Calculated properties

- AgAlSTe [I212121]: GGA-PBEsol calculated density 4.909 g/cc, avg. NN distance rNN 2.435 Å, lattice parameter a 5.827 Å, b 6.131 Å, unit cell dimension c 11.16 Å, ⟨d⟩ from the Ag site to its 4 NNs 2.653 Å
- Na2MnSnTe4 [P-4]: GGA-PBEsol calculated density 4.386 g/cc, avg. NN distance rNN 2.781 Å, lattice parameter a 7.431 Å, unit cell dimension c 10.01 Å, ⟨d⟩ from the Te site to its 4 NNs 2.928 Å
- Co2NiIr2Al5 [P1], P1 ordered phase: r²SCAN calculated density 9.379 g/cc, avg. NN distance rNN 2.470 Å, lattice parameter a 6.496 Å, b 6.503 Å, unit cell dimension c 6.539 Å
- In2GeF4 [I4/mmm]: rev-vdW-DF2 calculated density 5.128 g/cc, avg. NN distance rNN 2.409 Å, lattice parameter a 3.941 Å, unit cell dimension c 15.77 Å, ⟨d⟩ from the Ge site to its 8 NNs 2.396 Å
- MnCo3 [P63/mmc]: r²SCAN calculated density 8.335 g/cc, avg. NN distance rNN 2.483 Å, lattice parameter a 4.980 Å, unit cell dimension c 4.299 Å, ⟨d⟩ from the Mn site to its 12 NNs 2.539 Å
- TlCrO2Cl2 [Pmm2], no spin: r2SCAN+rVV10 calculated density 5.352 g/cc, avg. NN distance rNN 2.193 Å
- CrMo2Si2C5 [P3m1]: r²SCAN calculated density 5.261 g/cc, avg. NN distance rNN 1.923 Å, lattice parameter a 3.163 Å, unit cell dimension c 13.12 Å, ⟨d⟩ from the Cr site to its 4 NNs 1.895 Å
- KCoO2 [P63/mmc]: GGA-PBEsol calculated density 4.978 g/cc, avg. NN distance rNN 2.102 Å, lattice parameter a 2.966 Å, unit cell dimension c 11.39 Å, ⟨d⟩ from the K site to its 6 NNs 2.578 Å [experiment: KCoO2 (tetragonal, P4/nmm): density 3.65 g/cm³ (powder, directly measured, not X-ray density)]
- Cr4Mn3Ru [Pmmm]: r²SCAN calculated density 8.662 g/cc, avg. NN distance rNN 2.401 Å, lattice parameter a 2.837 Å, b 4.020 Å, unit cell dimension c 7.963 Å, mean distance between the Cr site and its first-shell neighbors 2.583 Å
- YCo2Zn [Pmma]: r²SCAN calculated density 6.903 g/cc, avg. NN distance rNN 2.533 Å, lattice parameter a 4.889 Å, b 3.888 Å, unit cell dimension c 6.887 Å, mean distance between the Co site and its first-shell neighbors 2.549 Å
- La4AgSe7 [C2/m]: r²SCAN calculated density 5.897 g/cc, avg. NN distance rNN 2.815 Å, lattice parameter a 15.81 Å, b 5.116 Å, unit cell dimension c 11.01 Å, ∠(a, c) of the conventional cell 129.7 deg
- VNi [Amm2]: r²SCAN calculated density 7.753 g/cc, avg. NN distance rNN 2.480 Å, lattice parameter a 2.481 Å, b 12.72 Å, unit cell dimension c 4.465 Å, shortest interatomic distance involving Ni 2.479 Å
- Ba6AlSnSb [P-6]: r²SCAN calculated density 4.616 g/cc, avg. NN distance rNN 3.595 Å, lattice parameter a 9.154 Å, unit cell dimension c 5.410 Å, ⟨d⟩ from the Sn site to its 9 NNs 3.712 Å
- Ti4NbMoNi2 [P4/mmm]: r²SCAN calculated density 6.930 g/cc, avg. NN distance rNN 2.671 Å, lattice parameter a 4.414 Å, unit cell dimension c 6.120 Å, ⟨d⟩ from the Nb site to its 8 NNs 2.716 Å
- Ag2HgSiSeTe3 [P1]: r²SCAN calculated density 6.148 g/cc, avg. NN distance rNN 2.541 Å, lattice parameter a 7.098 Å, b 7.312 Å, unit cell dimension c 9.586 Å
- ZnCoCr3AlSe8 [R3m]: r²SCAN (remark: not the ground state) calculated density 5.357 g/cc, avg. NN distance rNN 2.463 Å, lattice parameter a 7.443 Å, unit cell dimension c 18.20 Å, ⟨d⟩ from the Co site to its 4 NNs 2.421 Å
- Mg2Co2Si [P4/mbm]: GGA-PBEsol calculated density 4.642 g/cc, avg. NN distance rNN 2.377 Å, lattice parameter a 5.749 Å, unit cell dimension c 4.212 Å, ⟨d⟩ from the Si site to its 4 NNs 2.222 Å
- PbSnSeTe [P3m1]: r2SCAN+rVV10 calculated density 5.968 g/cc, avg. NN distance rNN 2.864 Å, lattice parameter a 4.095 Å, unit cell dimension c 20.40 Å, mean distance between the Pb site and its first-shell neighbors 3.051 Å
- α-cristobalite SiO2: r²SCAN (remark: doubtful) calculated density 2.308 g/cc, lattice parameter a 4.993 Å [experiment: density 2.26 g/cm³ (cristobalite, X-ray density, phase in fly ash sintered at 1200 C, X-ray diffraction), a = 4.97, c = 6.93 Å (low cristobalite)]
- TaTiSi [P4/nmm]: r²SCAN calculated density 8.603 g/cc, avg. NN distance rNN 2.604 Å, lattice parameter a 3.739 Å, unit cell dimension c 7.093 Å, ⟨d⟩ from the Ta site to its 8 NNs 2.674 Å
- SnSSe [Pbcm]: r2SCAN+D3(BJ) calculated density 4.102 g/cc, avg. NN distance rNN 2.463 Å, lattice parameter a 9.008 Å, b 6.311 Å, unit cell dimension c 6.543 Å
- Mg2ZrPbO6 [R3]: r²SCAN calculated density 6.258 g/cc, avg. NN distance rNN 2.052 Å, lattice parameter a 5.336 Å, unit cell dimension c 14.30 Å, ⟨d⟩ from the Pb site to its 6 NNs 2.199 Å
- Ti3HfNb2GeSi2 [Amm2]: r²SCAN calculated density 7.153 g/cc, avg. NN distance rNN 2.607 Å, lattice parameter a 3.598 Å, b 11.94 Å, unit cell dimension c 6.883 Å, ⟨d⟩ from the Hf site to its 11 NNs 2.911 Å
- ZrTi3Se8 [R-3m]: r2SCAN+D3(BJ) calculated density 5.120 g/cc, avg. NN distance rNN 2.569 Å, lattice parameter a 7.201 Å, unit cell dimension c 18.78 Å, ⟨d⟩ from the Se site to its 3 NNs 2.584 Å
- NiPtSn8 [C222]: r²SCAN calculated density 8.550 g/cc, avg. NN distance rNN 2.723 Å, lattice parameter a 6.365 Å, b 11.54 Å, unit cell dimension c 6.365 Å, ⟨d⟩ from the Pt site to its 8 NNs 2.809 Å
- CoPtIr2Si5 [P3m1]: r²SCAN calculated density 9.729 g/cc, avg. NN distance rNN 2.358 Å, lattice parameter a 3.851 Å, unit cell dimension c 10.35 Å, ⟨d⟩ from the Ir site to its 8 NNs 2.482 Å
- Ge5Se7 [C2/m]: GGA-PBEsol calculated density 5.737 g/cc, avg. NN distance rNN 2.584 Å, lattice parameter a 12.42 Å, b 3.739 Å, unit cell dimension c 11.73 Å, ∠(a, c) of the conventional cell 103.3 deg
- Lu2GeSe [R-3m]: r²SCAN calculated density 8.930 g/cc, avg. NN distance rNN 2.825 Å, lattice parameter a 4.030 Å, unit cell dimension c 19.89 Å, ⟨d⟩ from the Ge site to its 6 NNs 2.792 Å
- Zn5Se4Te [P3m1]: GGA-PBEsol calculated density 5.443 g/cc, avg. NN distance rNN 2.458 Å, lattice parameter a 4.043 Å, unit cell dimension c 33.20 Å, ⟨d⟩ from the Zn site to its 4 NNs 2.482 Å
- Au2InGaTe4 [I-42m]: GGA-PBEsol calculated density 7.272 g/cc, avg. NN distance rNN 2.696 Å, lattice parameter a 6.303 Å, unit cell dimension c 12.52 Å, ⟨d⟩ from the Au site to its 4 NNs 2.695 Å
- Ga5AlN2Sb4 [C2]: r²SCAN calculated density 5.799 g/cc, avg. NN distance rNN 2.210 Å, lattice parameter a 16.14 Å, b 5.681 Å, unit cell dimension c 5.560 Å, ∠(a, c) of the conventional cell 90.42 deg
- Sr2PtZn [P21/m]: r²SCAN calculated density 6.315 g/cc, avg. NN distance rNN 2.871 Å, lattice parameter a 6.166 Å, b 4.452 Å, unit cell dimension c 8.815 Å, ∠(a, c) of the conventional cell 108.7 deg